- PtB (space group P63/mmc): r²SCAN density 14.63 g/cm³, cohesive energy 5.90 eV/atom, states at Fermi level 0.306 per eV per atom [lab value: density = 17.253 g/cm³ (X-ray)]
- RbTl2Cr3O12 (space group P-3): r2SCAN+rVV10 density 5.03 g/cm³, energy above competing phases 8 meV/atom, cohesive energy 4.48 eV/atom
- DyTl (space group Pm-3m): r²SCAN density 11.39 g/cm³, energy above competing phases 21 meV/atom, states at Fermi level 0.68 per eV per atom
- Li3BaCd2P3 (space group P63/mmc): r2SCAN+rVV10 density 4.40 g/cm³, energy above competing phases 27 meV/atom, cohesive energy 3.01 eV/atom